Computed values

Task: estimate the r2SCAN meta-GGA result for Sr2NiRuIn4 [Amm2].
Answer: 450 nm reflectance 46 %, 550 nm reflectance 46 %, 633 nm reflectance 55 % and 650 nm reflectance 56 %

Q: What does r2SCAN meta-GGA give for Nb2MoCr [Imma]?
A: The 450 nm reflectance is 60 %, the 550 nm reflectance is 60 %, the 633 nm reflectance is 60 % and the 650 nm reflectance is 61 %.

Q: What does r2SCAN meta-GGA give for Sr2Cu3Ge [Fmmm]?
A: The 450 nm reflectance is 52 %, the 550 nm reflectance is 61 %, the 633 nm reflectance is 66 % and the 650 nm reflectance is 67 %.

Q: What does r2SCAN meta-GGA give for AuLaGe [No. 186]?
A: The 450 nm reflectance is 46 %, the 550 nm reflectance is 44 %, the 633 nm reflectance is 51 % and the 650 nm reflectance is 54 %.

Q: What does r2SCAN meta-GGA give for AuRhTa6 [No. 200]?
A: The 450 nm reflectance is 67 %, the 550 nm reflectance is 63 %, the 633 nm reflectance is 63 % and the 650 nm reflectance is 63 %.

Q: What does r2SCAN meta-GGA give for Sn2Al3IrLa3 [No. 189]?
A: The 450 nm reflectance is 49 %, the 550 nm reflectance is 51 %, the 633 nm reflectance is 49 % and the 650 nm reflectance is 49 %.

Q: What does r2SCAN meta-GGA give for In3Ga11 [Immm]?
A: The 450 nm reflectance is 89 %, the 550 nm reflectance is 89 %, the 633 nm reflectance is 88 % and the 650 nm reflectance is 88 %.

Q: What does r2SCAN meta-GGA give for Au2PtMg4 [No. 166]?
A: The 450 nm reflectance is 67 %, the 550 nm reflectance is 66 %, the 633 nm reflectance is 67 % and the 650 nm reflectance is 68 %.

Task: estimate the r2SCAN meta-GGA result for MgHfIn2 [P4/mmm].
Answer: 450 nm reflectance 56 %, 550 nm reflectance 56 %, 633 nm reflectance 57 % and 650 nm reflectance 57 %

Task: estimate the r2SCAN meta-GGA result for VHfB4 [No. 71].
Answer: 450 nm reflectance 44 %, 550 nm reflectance 49 %, 633 nm reflectance 53 % and 650 nm reflectance 54 %

Q: What does r2SCAN meta-GGA give for Nb5Ge3C [No. 193]?
A: The 450 nm reflectance is 47 %, the 550 nm reflectance is 52 %, the 633 nm reflectance is 56 % and the 650 nm reflectance is 56 %.

Q: What does r2SCAN meta-GGA give for Y2AgAu [P4/mmm]?
A: The 450 nm reflectance is 26 %, the 550 nm reflectance is 39 %, the 633 nm reflectance is 54 % and the 650 nm reflectance is 57 %.

Task: estimate the r2SCAN meta-GGA result for SmCuIn [P-62m].
Answer: 450 nm reflectance 46 %, 550 nm reflectance 54 %, 633 nm reflectance 50 % and 650 nm reflectance 51 %

Q: What does r2SCAN meta-GGA give for Ga2Ag3Sr2 [No. 63]?
A: The 450 nm reflectance is 59 %, the 550 nm reflectance is 58 %, the 633 nm reflectance is 56 % and the 650 nm reflectance is 56 %.

Q: What does r2SCAN meta-GGA give for MnNi3Ge2 [P63/mmc]?
A: The 450 nm reflectance is 44 %, the 550 nm reflectance is 51 %, the 633 nm reflectance is 59 % and the 650 nm reflectance is 60 %.

Q: What does r2SCAN meta-GGA give for Al3In2Ba3 [No. 194]?
A: The 450 nm reflectance is 52 %, the 550 nm reflectance is 50 %, the 633 nm reflectance is 52 % and the 650 nm reflectance is 52 %.

Task: estimate the r²SCAN+rVV10 result for Ag2Cs3I7 [No. 139].
Answer: 450 nm reflectance 7 %, 550 nm reflectance 3 %, 633 nm reflectance 10 % and 650 nm reflectance 11 %

Task: estimate the r2SCAN meta-GGA result for Ag3Zr2Sc3 [No. 71].
Answer: 450 nm reflectance 50 %, 550 nm reflectance 52 %, 633 nm reflectance 56 % and 650 nm reflectance 58 %

Task: estimate the r2SCAN meta-GGA result for Sc6Sn2B [Fm-3m].
Answer: 450 nm reflectance 45 %, 550 nm reflectance 49 %, 633 nm reflectance 48 % and 650 nm reflectance 49 %

Q: What does r²SCAN+rVV10 give for AuBaAs2 [No. 63]?
A: The 450 nm reflectance is 36 %, the 550 nm reflectance is 36 %, the 633 nm reflectance is 40 % and the 650 nm reflectance is 42 %.

Task: estimate the r2SCAN meta-GGA result for Zn2Cu8Si [No. 12].
Answer: 450 nm reflectance 48 %, 550 nm reflectance 65 %, 633 nm reflectance 83 % and 650 nm reflectance 84 %

Task: estimate the r2SCAN meta-GGA result for Al3Au2Ba [No. 12].
Answer: 450 nm reflectance 57 %, 550 nm reflectance 58 %, 633 nm reflectance 63 % and 650 nm reflectance 64 %

Task: estimate the r²SCAN+U+rVV10 result for TlVF2 [R-3m].
Answer: 450 nm reflectance 62 %, 550 nm reflectance 60 %, 633 nm reflectance 59 % and 650 nm reflectance 59 %

Q: What does r2SCAN meta-GGA give for CuHfSc2 [No. 123]?
A: The 450 nm reflectance is 47 %, the 550 nm reflectance is 49 %, the 633 nm reflectance is 56 % and the 650 nm reflectance is 57 %.